Computed values

DFT-LDA gives Cd3Nb2Sb2P2 (Cmm2, no. 35) (remark: doubtful: it includes the strain energy of another functional's geometry) a mixing enthalpy with respect to P-43m Nb2Cd3P4 and P-43m Nb2Cd3Sb4 of -26.76 meV/atom.